First-principles data

| Formula | Symmetry | Theory | Nearest neighbours (Mo–O) [Å] | Nearest neighbours (Mg–O) [Å] |
|---|---|---|---|---|
| MgMoO4 | Cmcm | r2SCAN | 1.73 | 2.06 |